Calculated properties

With DFT-r2SCAN, we obtain for a freestanding 0.76-nm-thick (100)-oriented thin film of Rh in Fm$\bar{3}$m, #225 (thickness: 4 atomic layers, adsorbate: O (ordered, top side only), coverage: 6.9 atoms/nm²) a vertical distance of oxygen above the slab's uppermost atom of 0.98 Å and a d$_{min}$(O_ads–Rh) of 2.14 Å.
Calculations on tetragonal (P42/nmc) HfO2 with Y on 6.25% of the cation sites and Ta on 6.25% of the cation sites (stress-free, one quasi-random Hf28Y2Ta2O64 cell) with DFT-HSE06 (remark: not checked against measurements; the tetragonal cell is distorted, and is tetragonal only on average) yield an average high-frequency dielectric constant ε$_{∞}$ of 4.44.
Calculations on N$_{2}$ on clean W(110) (molecular adsorption, coverage 0.88 nm⁻²) with r²SCAN+rVV10 yield a Bader net charge on the adsorbed molecule or its fragments of -1.63 e and a change in work function on adsorption (ΔΦ) of 0.00 eV.
Calculations on the gas-phase reaction ZnCl2(PMe3) → ZnCl2 + PMe3 with a collision-limit estimate on CCSD(T)//PBE0-D3(BJ) (remark: not checked against measurements) yield a log10 of the upper-bound first-order rate constant (s⁻¹) in the high-pressure limit at 200 °C of 5.5, a log10 of the upper-bound first-order rate constant (s⁻¹) in the high-pressure limit at 300 °C of 7.4 and a log10 of the upper-bound first-order rate constant (s⁻¹) in the high-pressure limit at 400 °C of 8.8.
With DFT-r2SCAN, we obtain for an O atom (bonded to 1 In, 1 Ga and 2 Zn; 2.94 Å from the defect) at an O vacancy holding one H (charge -1; as H on metal; the missing O was bonded to 1 In, 2 Ga and 1 Zn; nearest metals Ga at 1.7 Å, Ga at 1.7 Å, Zn at 1.9 Å, In at 2.6 Å and Ga at 3.2 Å) in amorphous multicomponent oxide with In, Ga and Zn cations in a mole ratio of 1:3:6 (remark: such values missed their lab check; a learned potential made the glass; metals trap two of the electrons, and in HSE06 such forms are almost never as stable as charge +1; the sign means little, as η is near 1) a ¹⁷O QCC (C_Q) of 1.22 MHz and an asymmetry parameter η of the electric field gradient tensor of 0.93.
With HSE06 on r²SCAN geometries, we obtain for an H atom (neighbours Zn at 1.64 Å (which has 3 O), Zn at 1.65 Å (3 O); nearest O at 2.65 and 2.74 Å; H at 2.18 Å) at an O vacancy holding two H (charge 0; as two H on metals; the missing O was bonded to 1 In and 3 Zn; nearest metals Zn at 2.1 Å, Zn at 2.1 Å, Zn at 2.3 Å, In at 2.3 Å and Zn at 3.2 Å) in amorphous indium-zinc oxide (1:3 In:Zn) (remark: such values missed their lab check, which had only other elements; a learned potential made the glass) a ²H QCC (C_Q) of 0.077 MHz and an asymmetry parameter η of the electric field gradient tensor of 0.36.
With transition-state theory on RPBE//r²SCAN+rVV10, we obtain for the reaction Mo(CO)6 → Mo(CO)5* + CO (neutral ligand's displacement) on β-Si3N4(0001) with 6.0 NH2 and 6.0 NH per nm² (1.50 nm² cell) (remark: not checked against measurements) a log10 of the number of barrier crossings per second per free site from the gas at 1 Torr, 100 °C of -26.5, a log10 of the number of barrier crossings per second per free site from the gas at 1 Torr, 200 °C of -20.7, a log10 of the number of barrier crossings per second per free site from the gas at 1 Torr, 300 °C of -16.9 and a log10 of the number of barrier crossings per second per free site from the gas at 1 Torr, 400 °C of -14.2.
With PBEsol at r²SCAN's lattice, we obtain for interstitial H in diamond cubic Si in Fd-3m (charge -1, C3v symmetry) (remark: may depend on the cell's size and k-points) a H–Si bond length at the defect of 1.758 Å.
Calculations on the (2 2 -1) surface of WSi2 (C11b structure, unreconstructed, vicinal to (110), lowest-energy edge termination in PBEsol at midway chemical potentials, whose least coordinated atom is Si with 5 neighbours, with 1 more Si atom per period than the crystal and its terraces would have) with DFT-PBEsol (remark: not checked against measurements) yield an E$_{surf}$ (chemical potentials midway between the pure elements' limits) of 2.5 J m-2.
With detailed balance with unit sticking on optB88-vdW//rev-vdW-DF2, we obtain for SiF$_{3}$I/CoSi$_{2}$(111) (Si-terminated) (remark: the same calculation in rev-vdW-DF2 missed its lab check on binding energies) a log₁₀ of the desorption rate coefficient in s⁻¹ at 200 °C of 12.3, a log₁₀ of the desorption rate coefficient in s⁻¹ at 300 °C of 12.9 and a log₁₀ of the desorption rate coefficient in s⁻¹ at 400 °C of 13.3.
With transition-state theory on HSE06-D3(BJ)//r²SCAN+rVV10, we obtain for RuO4 adsorbed on a-WO$_{3}$ with 4.1 OH/nm² (W native oxide model) (1.46 nm² supercell, gas pressure 10 Pa) (remark: not checked against measurements; one patch of a glass that a learned potential made) a lg θ$_{eq}$ for molecular adsorption at 250 °C, with no reactions considered of -6.9.
With HSE06 on r²SCAN geometries, we obtain for an O atom (neighbours Ga at 1.87 Å (which has 3 O), Ga at 1.88 Å (5 O), Ga at 1.95 Å (5 O); 2.82 Å from the defect) at an O vacancy holding one H (charge 0; as H on metal; the missing O was bonded to 3 Ga; nearest metals Ga at 1.7 Å, Ga at 1.8 Å, Ga at 2.0 Å, Ga at 3.2 Å and Ga at 3.5 Å) in amorphous gallium-zinc oxide (5:1 Ga:Zn) (remark: a learned potential made the glass; this form is never the stable one in HSE06) a l = 0 component of the spin population in the atom's PAW augmentation sphere of 0.009 electrons and an on-site p spin magnetisation within the PAW radius of 0.036 electrons.
Calculations on the band of the Ge-Si stretch of SiH3 bonded to Ge (one mode per cell) at the reacting site before the step SiH3* → SiH* + H2(g) (at two bonded surface atoms (Ge-SiH3 and Ge-H)) on otherwise H-covered Ge(110) (1.4 nm² cell) with r²SCAN+rVV10 yield an average bond length for the stretching mode of 2.392 Å and a Cartesian force constant of the bonded pair projected onto the bond axis of 8.0 eV/Å².
With HSE06 ΔSCF on r²SCAN+rVV10 geometries, we obtain for an F atom (in C5HF6O2; bonded to C; one of 6 alike) of reacted hexafluoroacetylacetone (enol) (split into C5HF6O2 (on Al) and H (on O)) on clean α-Al$_{2}$O$_{3}$(0001) (0.73 nm⁻² coverage) (remark: its lab check passed, but had no case like this; other products may be lower) a F 1s core-level binding energy (CLBE, from the surface's pre-adsorption vacuum level, aligned to one measured peak) of 693.83 eV.
With HSE06 on r²SCAN geometries, we obtain for a Ga atom (bonded to 4 O; 3.50 Å from the defect) at an O vacancy holding two H (charge 0; as two H on metals; the missing O was bonded to 1 Ga and 3 Zn; nearest metals Ga at 1.8 Å, Zn at 2.0 Å, Zn at 2.2 Å, Zn at 2.2 Å and Ga at 3.0 Å) in amorphous multicomponent oxide with In, Ga and Zn cations in a mole ratio of 1:3:2 (remark: such values missed their lab check; a learned potential made the glass) a ⁷¹Ga C_Q of -14.7 MHz.
Calculations on ZrTi$_{2}$Ga$_{4}$ in I4/mmm, #139 with r²SCAN + Boltzmann transport with electron-phonon scattering (remark: this method missed its lab check on Hall coefficients for a constant mean free path; so anisotropic that a polycrystal's value can lie far from the mean) yield an ordinary Hall effect (OHE) coefficient in a weak a-axis magnetic field at 295 K (negative for electrons) of 3.38 ×10⁻¹⁰ m³/C, a low-field ordinary R$_{H}$ (295 K, H ∥ c) of 5.75 ×10⁻¹⁰ m³/C, an ordinary R$_{H}$ at 295 K (low-field limit, directional average, negative if electron-like) of 4.17 ×10⁻¹⁰ m³/C and a phonon-limited Hall mobility at 295 K from direction-averaged transport coefficients of 12 cm2/V·s.
With r²SCAN-D4/SMD//B3LYP-D4, we obtain for the aqueous cleavage of the In-As bond of In(OH)2(H2O)-AsH2 (a cluster model of InAs) by OH⁻ (3 further explicit waters, etchant at 1 mol/L, hydrolysis) (remark: this method missed its lab check; the metal has fewer neighbors than in many solids, so may react far more easily than its film; the metal may hold too few waters; ωB97M-V's barriers on metals are below measured ones) a free energy of activation ΔG$_{act}$ (25 °C, max. rise from reactants or any prior minimum) of 107.0 kJ/mol and a common logarithm of the transition-state theory (TST) rate per bond per second in 1 molar etchant at 25 °C of -6.0.
With LAK on r²SCAN geometries, we obtain for a Zn atom (neighbours O at 1.99, 2.01, 2.11, 2.12 and 2.30 Å; nearest metal Zn at 3.00 Å; 3.66 Å from the defect) at interstitial H (charge 0; as H on metal; nearest metals Zn at 1.7 Å, Zn at 1.8 Å, Ga at 3.1 Å, Ga at 3.2 Å and Zn at 3.7 Å) in amorphous multicomponent oxide with In, Ga and Zn cations in a mole ratio of 1:1:4 (remark: a learned potential made the glass; the structure isn't a minimum in HSE06; this form is never the stable one in HSE06) a l = 0 component of the spin population in the atom's PAW augmentation sphere of -0.002 electrons, an on-site p spin magnetisation within the PAW radius of -0.001 electrons and a d-projected spin population within the atomic PAW sphere of 0.006 electrons.
Calculations on a surface Ru atom (bonded to 9 Ru, and to O and C of the adsorbate; 1.2 Å below the adsorbate-free surface's top heavy atom) beside intact adsorbed COS on Ru(0001) surface with a 1/4 ML p(2×2) oxygen adlayer in hcp hollow sites (0.99 nm⁻² coverage) with r²SCAN on r²SCAN+rVV10 geometries (remark: partly dissociated, with a bond stretched by over 18%; at best metastable, as a reacted form is lower) yield a ground-state q$_{Bader}$(Ru) of 0.19 e and a net Bader charge of the core-ionized ruthenium atom, core-hole charge included of -0.11 e.
Calculations on the bond scission of adsorbed AlHCl that gives AlH* and Cl* on nickel (111) with harmonic transition-state theory on rev-vdW-DF2 (remark: this method missed its lab check on barriers) yield a log10 of the forward rate constant in s⁻¹ at 200 °C of 11.5, a log10 of the forward rate constant in s⁻¹ at 300 °C of 11.7, a log10 of the forward rate constant in s⁻¹ at 400 °C of 11.8 and a 300 °C reverse rate constant per site at unit coverages, log10(k/s⁻¹) of 10.3.
Calculations on one Ru adatom on freestanding perfect h-BN monolayer with the in-plane lattice expanded by 4% biaxially with rev-vdW-DF2 on r²SCAN+rVV10 geometries (remark: not checked against measurements) yield a trans-sheet penetration energy barrier measured from the as-landed position of 4.36 eV.
Calculations on the reaction OSiO* → SiO* + O* on Si-terminated MnP-type RhSi(011) (axes b < a < c) with harmonic transition-state theory on RPBE//rev-vdW-DF2 yield a log10 of the forward rate constant in s⁻¹ at 200 °C of 0.6, a log10 of the forward rate constant in s⁻¹ at 300 °C of 2.8, a log10 of the forward rate constant in s⁻¹ at 400 °C of 4.4 and a 300 °C reverse rate constant per site at unit coverages, log10(k/s⁻¹) of 13.0.
With PBEsol ΔSCF on r²SCAN+rVV10 geometries, we obtain for a Cl atom (in Cl3Ti; bonded to Ti, and to 2 Mo of the surface) of the adsorbed product of the step TiCl4 → TiCl3* + Cl* on Mo(110), with half a layer of O in threefold hollows (2×1) (coverage 0.89 per nm²) (remark: not checked against measurements; the product may have lower forms) a BE(Cl 2p3/2) + Φ(adsorbate-free surface) − BE(Cl 2p3/2, Cl bonded to Ti in TiCl$_{4}$ gas) of -2.10 eV.
With PBEsol at r²SCAN's lattice, we obtain for the $\mathrm{C_{O}}$–$\mathrm{H_{i}}$ center in baddeleyite-type HfO$_{2}$ (charge +3, at a 3-fold site of O, C1 symmetry, local vibrational mode: the highest of 5, mainly a stretch of C-H) a harmonic frequency ω of 3032 cm-1.